DFT results

Compound; Symmetry; System; Functional; Result
B7P2As3Sb2; R3m; -; r²SCAN; lowest zone-center optical phonon frequency (negative if imaginary) 66.52 cm-1
MoIrPt; I4mm, #107; -; PBEsol; "lowest zone-center optical phonon frequency (negative if imaginary) 103.5 cm-1; phonon-limited basal-plane resistivity at 300 K 9.359 μΩ·cm; c-axis electron-phonon resistivity at 300 K 40.07 μΩ·cm; EPC constant λ 0.469; conduction-electron mean free path at 300 K 6.628 nm"
ScCu4ZnAl2; P4/mmm; -; PBEsol; lowest zone-center optical phonon frequency (negative if imaginary) 60.13 cm-1
hexagonal diamond Si; P63/mmc, #194; biaxially strained by +2% in the (11-20) plane, cell otherwise fixed; HSE06; lowest zone-center optical phonon frequency (negative if imaginary) 116.5 cm-1
SrK2SiS3Se; P1, #1; -; HSE06; lowest zone-center optical phonon frequency (negative if imaginary) 65.40 cm-1
Pb4SnS3Se2; Imm2, #44; (100) in-plane biaxial strain of -2%; SevenNet-l3i5 (machine-learned potential); lowest zone-center optical phonon frequency (negative if imaginary) -104.8 cm-1
ordered ZnSi0.5Ge0.5P0.5As1.5; P1, #1; -; PBEsol; lowest zone-center optical phonon frequency (negative if imaginary) 74.14 cm-1
ordered Cd0.5Zn0.5Se0.5Te0.5; P3m1, #156; -; Stillinger-Weber (force field); lowest zone-center optical phonon frequency (negative if imaginary) 39.84 cm-1